Compound  Symmetry  Case  Theory  Remark  ΔE$_{f}$ [eV]
Ag$_{5}$Al  P4/mmm, no. 123  neutral Ag vacancy defect (v$_\text{Ag}$) (site 3 of 3), 24-atom cell, Ag-rich  AM05  doubtful: it includes the strain energy of another functional's geometry  1.23
tellurium tetraiodide  P-1, no. 2  neutral I vacancy defect (v$_\text{I}$) (site 3 of 4), 30-atom cell, I-rich  PET-OMat-S (machine-learned potential)  doubtful: it includes the strain energy of another functional's geometry  0.94
Si$_{11}$C$_{3}$  Cm, no. 8  neutral interstitial H atom (H$_\text{i}$), 42-atom cell, C-rich  SevenNet-l3i5 (machine-learned potential)  -  0.44
Rb2CdPb  Cmcm  neutral Rb interstitial, 32-atom cell, from the pure elements  PET-OMat-S+D3(BJ) (machine-learned potential)  -  0.86
Ba3OS2  P-3m1  neutral Ba vacancy (next to 6 S), 24-atom cell, from the pure elements  PBEsol+D3(BJ)  doubtful: it includes the strain energy of another functional's geometry  7.85
Sr$_{4}$PtAg  P4/mmm, no. 123  neutral Pt interstitial (Pt$_\text{i}$), 24-atom cell, from the pure elements  r²SCAN+SOC  doubtful: it includes the strain energy of another functional's geometry  -1.95
Rb$_{2}$PdH$_{6}$  Fm-3m, no. 225  neutral H interstitial (H$_\text{i}$), 36-atom cell, from the pure elements  r2SCAN  -  0.91
Mg$_{2}$Cd$_{3}$Zn$_{3}$O$_{8}$  Pm, no. 6  neutral Mg interstitial (Mg$_\text{i}$), 32-atom cell, from the pure elements  r2SCAN  -  -0.31
YPd2Al  P63/mmc  neutral Y-on-Pd antisite, 32-atom cell, from the pure elements  PET-MAD-S 1.6 (machine-learned potential)  -  2.81
MgCo$_{6}$GaC$_{2}$  Fm-3m, no. 225  neutral Ga vacancy defect (v$_\text{Ga}$), 40-atom cell, from the pure elements  PBEsol  -  3.19
CaBi$_{2}$O$_{6}$  P-31m, no. 162  neutral interstitial He atom (He$_\text{i}$), 27-atom cell, from the pure elements  LDA  doubtful: it includes the strain energy of another functional's geometry  0.49
CaIrSn  P31m, no. 157  neutral Sn vacancy defect (v$_\text{Sn}$), 27-atom cell, from the pure elements  HSE06  doubtful: it includes the strain energy of another functional's geometry  2.60